{"formula": "B2 PdCu", "sg": "Pm-3m", "case": "-1.5% biaxial strain in the (111) plane", "xc": "r2SCAN", "wavenumber of the lowest-lying optical phonon at the Brillouin zone centre (negative if imaginary) [cm-1]": 206.2}
{"formula": "TiPtAuLi", "sg": "I-4m2", "xc": "r2SCAN", "wavenumber of the lowest-lying optical phonon at the Brillouin zone centre (negative if imaginary) [cm-1]": 78.53}
{"formula": "Ga4NP2As", "sg": "I-42m", "case": "+5.4% shear strain between [110] and [001]", "xc": "PET-OMAD-S+D3(BJ) (machine-learned potential)", "wavenumber of the lowest-lying optical phonon at the Brillouin zone centre (negative if imaginary) [cm-1]": 91.68}
{"formula": "Ni3Ag", "sg": "Pm-3m", "xc": "r2SCAN", "wavenumber of the lowest-lying optical phonon at the Brillouin zone centre (negative if imaginary) [cm-1]": 135.7}
{"formula": "Mg3Cu2Tl", "sg": "P4/mmm", "xc": "PET-OMAD-S (machine-learned potential)", "wavenumber of the lowest-lying optical phonon at the Brillouin zone centre (negative if imaginary) [cm-1]": 48.98}
{"formula": "ZrSn2O6", "sg": "P-31m", "xc": "PBEsol", "wavenumber of the lowest-lying optical phonon at the Brillouin zone centre (negative if imaginary) [cm-1]": 99.10, "orientationally averaged electronic relative permittivity ε_r,∞": 4.800, "polarization-averaged long-wavelength refractive index": 2.191, "optical birefringence (extraordinary minus ordinary)": -0.055}
{"formula": "PtCd2", "sg": "Fm-3m", "xc": "r2SCAN", "wavenumber of the lowest-lying optical phonon at the Brillouin zone centre (negative if imaginary) [cm-1]": 121.1}
{"formula": "BeHg3Te4", "sg": "I-42m", "xc": "r2SCAN", "wavenumber of the lowest-lying optical phonon at the Brillouin zone centre (negative if imaginary) [cm-1]": 21.59}
{"formula": "ReRh2", "sg": "Immm", "xc": "MACE-MPA-0 (machine-learned potential)", "wavenumber of the lowest-lying optical phonon at the Brillouin zone centre (negative if imaginary) [cm-1]": 112.6}
{"formula": "Cs2AgIrCl6", "sg": "P-3m1", "xc": "PET-OMat-S (machine-learned potential)", "wavenumber of the lowest-lying optical phonon at the Brillouin zone centre (negative if imaginary) [cm-1]": 32.51}
{"formula": "Ba2CoAuN", "sg": "P4/mmm", "xc": "r2SCAN", "wavenumber of the lowest-lying optical phonon at the Brillouin zone centre (negative if imaginary) [cm-1]": 40.85}
{"formula": "ordered Ta0.5Nb0.5As0.5P0.5", "sg": "Pmm2", "xc": "r2SCAN", "wavenumber of the lowest-lying optical phonon at the Brillouin zone centre (negative if imaginary) [cm-1]": 72.46}